DFT results

Within r2SCAN on r2SCAN+rVV10 geometries, an I atom (bonded to Si) of intact adsorbed SiH2I2 on Ru(0001)-(2×2) with 0.25 ML of O in hcp sites (coverage 0.99 per nm²) (remark: at best metastable, as a reacted form is lower; a charge-transfer final state, so the main line may lie higher) is found to have a QTAIM charge of I in the presence of the core hole, including the hole's charge of 0.03 e and an extra electrons in the adsorbate's Bader volumes with the core hole relative to the ground state (overestimate of charge transfer) of 0.59.
Within r2SCAN on r2SCAN+rVV10 geometries, an I atom (bonded to C, and to 2 Cu of the surface) of intact adsorbed CH3I on bare Cu(111) (coverage 1.14 per nm²) is found to have an initial-state Bader charge of I (no core hole) of 0.08 e, a QTAIM charge of I in the presence of the core hole, including the hole's charge of 0.26 e and an extra electrons in the adsorbate's Bader volumes with the core hole relative to the ground state (overestimate of charge transfer) of 0.82.